Calculations on PdNi7Si8 (space group Cm) (-1% biaxial strain in the (001) plane) with MACE-MPA-0 (machine-learned potential) yield a volume of 12.3 Å³ per atom.
Calculations on RbKAs2F12 (space group P-1) with DFT (PBEsol) yield a volume of 15.2 Å³ per atom.